DFT results

Calculations on hexagonal NbFeB (No. 189) with r2SCAN yield a bulk modulus K of 238 GPa.